Calculated properties

[r²SCAN] AuGa5Ti6 (Immm, #71), (001) face: work function = 4.1 eV
[r²SCAN] Mn3Pt (P63/mmc, #194), (10-13) face: surface energy = 1.7 J/m2
[r2SCAN+DMFT at 300 K with U = 6.6 eV and a fixed double counting, paramagnetic] Fe3P (I-4), u: 6.6, double counting: fixed, bands: r2scan, kelvin: 300: paramagnet's gap by DMFT = 0.0 eV, paramagnet's largest lasting local moment along one axis by DMFT = 1.04 μB, largest instantaneous local moment along one axis by DMFT = 2.09 μB
[r2SCAN+U] O10P2SrV2 (Fdd2, #43) (remark: the magnetic order is undecided): net magnetic moment = 0.1 μB/atom
[HSE] MgAl2O4 spinel (Fd-3m): calculated least direct gap = 7.19 eV
[r²SCAN] O6Ta2Ti (C2/m, #12), (10-1) face: surface energy = 1.1 J/m2
[r2SCAN0] Ga2O6Sr3 (R-3, #148): calculated least direct gap = 5.58 eV, density = 4.71 g/cm³, energy above competing phases = 45 meV/atom
[a photovoltaic cell's simulation (drift-diffusion, with HSE06's gap and AMSET on r2SCAN's bands)] AlAsCdSe (Pmn21, #31), light: lamp, lifetime: 1, gap: HSE06, bands: semilocal: cell efficiency under the lamp = 22.11 %, open-circuit voltage under the lamp = 0.97 V, short-circuit current per watt under the lamp = 289 mA/W, fill factor under the lamp = 79 %
[r²SCAN] nickeline (nickel monoarsenide) (P63/mmc, #194): density = 7.85 g/cm³, states at Fermi level = 0.465 per eV per atom; vs observed: density = 7.5 g/cm³ (niccolite, specific gravity of natural mineral)
[r²SCAN] LiFe4Ni15 (P4/mmm): density = 8.56 g/cm³, energy above competing phases = 9 meV/atom, cohesive energy = 4.60 eV/atom, states at Fermi level = 0.53 per eV per atom
[r²SCAN] CaF8Sc2 (I-42m, #121), (103) face: ionization energy = 9.3 eV
[r²SCAN] InPdTi6 (Pm-3, #200), (210) face: work function = 4.0 eV
[UppASD on a fit to orders in r2SCAN+U] F6NiPt (R-3, #148), couplings: orders, transition: Curie, tesla: 5: peak entropy change in 5 T = 12.7 J/(kg K), peak entropy change in 5 T per volume = 81.1 mJ/(cm³ K)
[r2SCAN+D4] C5H8S2 (P21/c, #14): formation energy = 0.0 eV/atom
[DFT (r2SCAN)] Mg3NiO4 (R-3m, #166), start: r²SCAN: band gap of the r2SCAN run from which G0W0 starts = 2.98 eV
[PBEsol+DMFT at 300 K, paramagnetic] melilite-type Ba2CoGe2O7, double counting: following, bands: pbesol, kelvin: 300: paramagnet's gap by DMFT = 3.9 eV, paramagnet's largest lasting local moment along one axis by DMFT = 2.90 μB, largest instantaneous local moment along one axis by DMFT = 2.90 μB